First-principles data

compound & symmetry & case & functional & remark & result \\
\hline
Zr4CN3 & R-3m, #166 & [0001]–[1-100] shear strain: +4.5% & DFT-LDA & - & average DOS within approximately ±0.2 eV of the Fermi level 0.297 states/eV per atom \\
CuAl3 & Pmmn, #59 & - & r2SCAN meta-GGA & - & average DOS within approximately ±0.2 eV of the Fermi level 0.283 states/eV per atom \\
NaAgCdPbO4 & I-4, #82 & - & optB86b-vdW & - & average DOS within approximately ±0.2 eV of the Fermi level 0.413 states/eV per atom \\
CuLi & Pm-3m, #221 & - & DFT (PBEsol) & - & average DOS within approximately ±0.2 eV of the Fermi level 0.304 states/eV per atom \\
SnMoS3Te & P3m1 & - & HSE06+D3(BJ) & doubtful & average DOS within approximately ±0.2 eV of the Fermi level 0.217 states/eV per atom \\
Fe2Ni2Al & R-3m, #166 & - & DFT (PBEsol) & - & average DOS within approximately ±0.2 eV of the Fermi level 1.045 states/eV per atom; spin polarization around the Fermi energy -54.65 %; Hill-averaged shear modulus G_H 59.63 GPa; Hill-averaged Young's modulus 161.7 GPa; c11 344.5 GPa; c12 144.8 GPa \\
MgCu2SbS4 & I-42m & - & r2SCAN meta-GGA & - & average DOS within approximately ±0.2 eV of the Fermi level 0.406 states/eV per atom \\
SnPbGe2 & Pmc21 & - & MGGAC & - & average DOS within approximately ±0.2 eV of the Fermi level 0.019 states/eV per atom \\
L21 TaNi2Al & - & (001) plane strained biaxially by +1%, remaining dimensions unchanged & WC & - & average DOS within approximately ±0.2 eV of the Fermi level 0.598 states/eV per atom; mean Fermi speed 3.582 10⁵ m/s \\
AuGeP & R3m, #160 & - & r2SCAN meta-GGA & - & average DOS within approximately ±0.2 eV of the Fermi level 0.314 states/eV per atom; mean Fermi speed 10.28 10⁵ m/s \\
CrB-type NiB & - & [100]–[010] shear strain: +6.75% & DFT-LDA & - & average DOS within approximately ±0.2 eV of the Fermi level 0.285 states/eV per atom; mean Fermi speed 4.656 10⁵ m/s; elastic strain energy 15.96 meV per atom; shear component of the stress tensor 9.893 GPa \\
V4N2AsSb & P-6m2, #187 & - & r2SCAN meta-GGA & - & average DOS within approximately ±0.2 eV of the Fermi level 0.857 states/eV per atom \\
WPt3 & P6_3/mmc, #194 & - & r2SCAN meta-GGA & - & average DOS within approximately ±0.2 eV of the Fermi level 0.564 states/eV per atom \\
MgLu3C & Pm-3m, #221 & - & LAK & - & average DOS within approximately ±0.2 eV of the Fermi level 0.757 states/eV per atom \\
WRuAg2 & Amm2, #38 & - & rev-vdW-DF2 & - & average DOS within approximately ±0.2 eV of the Fermi level 0.699 states/eV per atom \\
WMoIrCo & Pmmm, #47 & - & DFT (PBEsol) & - & average DOS within approximately ±0.2 eV of the Fermi level 0.555 states/eV per atom; mean Fermi speed 5.815 10⁵ m/s; Hill-averaged shear modulus G_H 167.0 GPa; Hill-averaged Young's modulus 427.1 GPa; Poisson's ratio from the Hill-averaged bulk and shear moduli 0.279; longitudinal sound velocity v_l (polycrystalline) 5.813 km/s \\
orthorhombic RuB2 & - & -1% biaxial strain parallel to (100) & vdW-DF3-opt1 & - & average DOS within approximately ±0.2 eV of the Fermi level 0.227 states/eV per atom; elastic strain energy 3.901 meV per atom; direction-averaged in-plane stress σ_ip (positive for tension) -6.670 GPa \\
ZrNbAs & I4/mmm, #139 & - & optB88-vdW & - & average DOS within approximately ±0.2 eV of the Fermi level 0.554 states/eV per atom \\
Sr4ZnAl & P4/mmm & on the lattice of Ca4ZnAl & r2SCAN meta-GGA & doubtful & average DOS within approximately ±0.2 eV of the Fermi level 0.538 states/eV per atom \\
LaTaSbO & P4/nmm, #129 & - & WC & - & average DOS within approximately ±0.2 eV of the Fermi level 0.594 states/eV per atom \\
BaAu2Sb2 & P2_1/m, #11 & - & DFT-LDA & - & average DOS within approximately ±0.2 eV of the Fermi level 0.337 states/eV per atom \\
NbW2Au3 & P4/mmm, #123 & - & r2SCAN+SOC & - & average DOS within approximately ±0.2 eV of the Fermi level 0.796 states/eV per atom \\
NbTi2Mo5 & I4/mmm, #139 & at the lattice parameters of NbW2Mo5 & HISS & - & average DOS within approximately ±0.2 eV of the Fermi level 1.000 states/eV per atom \\
CaAuLiGe2 & I-4m2, #119 & - & HISS+SOC & - & average DOS within approximately ±0.2 eV of the Fermi level 0.253 states/eV per atom \\
Ta2Nb7 & C2/m, #12 & - & HSE12s & - & average DOS within approximately ±0.2 eV of the Fermi level 1.218 states/eV per atom \\
Cd2NF & I41/amd & - & SCAN & - & average DOS within approximately ±0.2 eV of the Fermi level 0.092 states/eV per atom \\
Zr2SeS & Imma, #74 & - & r2SCAN meta-GGA & - & average DOS within approximately ±0.2 eV of the Fermi level 0.703 states/eV per atom \\
ZrRhPtIn & I-4m2, #119 & - & vdW-DF3-opt2 & - & average DOS within approximately ±0.2 eV of the Fermi level 0.493 states/eV per atom; mean Fermi speed 2.171 10⁵ m/s \\
IrAgIn2 & Pmmm, #47 & at the lattice parameters of IrRhIn2 & SOGGA & - & average DOS within approximately ±0.2 eV of the Fermi level 0.335 states/eV per atom; mean Fermi speed 7.109 10⁵ m/s \\
Zr2Ir3Cd2 & R-3m, #166 & uniaxial strain ε = -1.2% along [1-100] & DFT (PBEsol) & - & average DOS within approximately ±0.2 eV of the Fermi level 0.500 states/eV per atom; elastic strain energy 1.386 meV per atom; uniaxial stress (+ tensile, − compressive) -2.006 GPa \\
Heusler HfCo2Ga & - & - & r2SCAN+SOC & - & average DOS within approximately ±0.2 eV of the Fermi level 0.330 states/eV per atom; maximum local spin moment 0.755 μB; largest magnitude of the atomic orbital moment μ_L 0.020 μB \\
Pt5Al & P-62m, #189 & at the lattice parameters of Pt5In & r2SCAN meta-GGA & - & average DOS within approximately ±0.2 eV of the Fermi level 0.999 states/eV per atom \\